an NbOI2-type monolayer of NbOBr2 (at -2% strain along the halogen-bridged axis with the other axis held, relaxed from a polar start) was studied in r2SCAN (remark: the same calculation in r2SCAN+rVV10 missed its lab check), where its polar displacement of the metals along the metal-oxygen chain axis equals 0.130 Å.
a two-dimensional NbOCl$_2$ monolayer with the NbOI$_2$-type lattice (relaxed from a polar start) was studied in r2SCAN+rVV10 (remark: this method missed its lab check), where its polar displacement of the metals along the metal-oxygen chain axis equals 0.118 Å.